{"compound": "Al₅Cu₄Fe₂In₃", "space_group": "C2, no. 5", "method": "r2SCAN", "remark": "doubtful", "ΔE_mix vs. I4/mmm FeCu₂Al₄ and I4/mmm FeCu₂In₄ [meV atom⁻¹]": 44.31}